DFT results

According to r²SCAN, Y₅Ni₂Bi (space group I4/mcm) has a formation energy of -0.48 eV/atom.

According to HSE06+D3, wurtzite ZnTe (space group P6₃mc) has a formation energy of -0.52 eV/atom. Experimentally, ZnTe (F-43m) has a formation enthalpy of -117.6 kJ/mol.